Calculated properties

At the DFT-LDA level, the polar Pca2₁ phase of HfO₂ with 6.25 cat.% Al and compensating vacancies on 1.56% of O sites ((111)-oriented film at +1% biaxial strain, single Hf₃₀Al₂O₆₃ special quasirandom structure) (remark: not checked against measurements) shows a unit-cell parameter a of 5.193 angstrom, a b-axis lattice constant of 4.970 angstrom and a unit-cell edge c of 4.993 angstrom.
At the ωB97M-V without VV10//ωB97X-D3(BJ) level, gaseous Mo(OH)4 (name: tetrahydroxomolybdenum) (remark: not checked against measurements) shows a static electronic polarizability (α_xx + α_yy + α_zz)/3 of 8.71 Å³.
According to LAK on r2SCAN geometries, an O atom (bonded to 3 In and 1 Zn; 2.70 Å from the defect) at interstitial H (charge +1; as a hydroxyl; nearest metals Zn at 2.4 Å, In at 2.5 Å, Zn at 2.6 Å, In at 2.6 Å and In at 2.7 Å) in amorphous ternary oxide containing indium and zinc in a mole ratio of 1 to 1 (remark: such values missed their lab check; a learned potential made the glass) has an oxygen-17 quadrupolar coupling C_Q of -2.11 MHz.
At the r2SCAN+rVV10 level, the etch step (*N)2(*NH)Ge(NH2) + HF(g) + H2O(g) → (*N)2(*NH)GeF + H2O(g) + NH3(g) (HF replacing NH2, with H2O as the proton's relay; Ge in place of the reacting Si atom) on β-Si3N4(0001) with 6.0 NH2 and 6.0 NH per nm² (1.50 nm² cell) shows a r(Ge–F) (newly formed bond, product) of 1.76 angstrom.